Calculations on Al on Zr's site in monoclinic ZrO2 (P21/c) (net spin 2 μB at charge +1 and 1 μB at charge 0) with DFT (r2SCAN) (remark: the same atoms are lower as another defect; from an extrapolated curve; such values missed their lab check) yield a relaxation energy (charge +1, from the geometry of charge 0) of 0.65 eV and a Huang Rhys factor (charge +1, from the geometry of charge 0) of 16. Calculations on interstitial Si in zinc-blende SiGe (F-43m) (an ordered alloy, net spin 0 μB at charge +2 and 1 μB at charge +1) with hybrid DFT (HSE06) (remark: it has rearranged away from the named sites; one charge is never the lowest (negative U); such values missed their lab check) yield a relaxation energy (charge +2, from the geometry of charge +1) of 0.96 eV and a relaxation energy (charge +1, from the geometry of charge +2) of 0.02 eV. With hybrid DFT (HSE06), we obtain for the Ga vacancy in InGaZnO₄ (#10) (no cation disorder, net spin moment per supercell 1 μB in charge state -2 and 0 μB in charge state -3) (remark: one charge is never the lowest (negative U); the same atoms are lower as another defect; such values missed their lab check) a relaxation energy (charge -2, from the geometry of charge -3) of 0.79 eV, a Huang Rhys factor (charge -2, from the geometry of charge -3) of 27, an effective phonon energy (charge -2, along the -2/-3 configuration coordinate) of 23 meV, a relaxation energy (charge -3, from the geometry of charge -2) of 1.27 eV, a Huang Rhys factor (charge -3, from the geometry of charge -2) of 36 and an effective phonon energy (charge -3, along the -2/-3 configuration coordinate) of 32 meV. With DFT (r2SCAN), we obtain for the N vacancy adjacent to substitutional Ca on the Ga site in wurtzite GaN (#186) (N↑ − N↓ equivalent to 1 μB at q = +1 and 0 μB at q = 0) (remark: from an extrapolated curve; such values missed their lab check) a relaxation energy (charge +1, from the geometry of charge 0) of 0.72 eV and a Huang Rhys factor (charge +1, from the geometry of charge 0) of 31.